First-principles data

## zinc-blende CuCl (space group F-43m), +0.75% biaxial strain in the (110) plane
PBE+D3(BJ) results
E_strain: 0.233 meV atom⁻¹
average in-plane stress (σxx + σyy)/2 (tensile > 0): 0.357 GPa

## ordered In₀.₅Al₁.₅O₃ (space group Cm), biaxially strained by +0.8% in the (001) plane
DFT-PBEsol results
E_strain: 0.513 meV atom⁻¹
average in-plane stress (σxx + σyy)/2 (tensile > 0): 1.277 GPa